## Ta3GdO9 (Pnma)
HSE06 results
theoretical bandgap: 4.32 eV

## In3Ta3O12B2 (P-62m)
HSE06 results
theoretical bandgap: 2.21 eV

## Pt2BaO6 (P-31m)
HSE06 results
theoretical bandgap: 0.00 eV

## VCoGa (P63/mmc)
r2SCAN results
theoretical bandgap: 0.00 eV